DFT results

adsorbate-free Ru (0001) facet, surface Ru atom (bonded to 9 Ru, and to N of the adsorbate; 0.1 Å above the adsorbate-free surface's top heavy atom) beside intact adsorbed BuNH2, surface coverage 0.99 nm⁻² by r²SCAN ΔSCF on r²SCAN+rVV10 geometries (remark: its lab check passed, but had no case like this) -> core-level Ru 3d5/2 binding energy (from the Fermi level, calibrated to one measured line) 279.83 eV, core-level Ru 3d5/2 binding-energy shift (relative to the substrate's own line) -0.16 eV, initial-state part of the Ru 3d5/2 shift (relative to the substrate's own line) -0.14 eV, final-state (screening) part of the Ru 3d5/2 shift (relative to the substrate's own line) -0.02 eV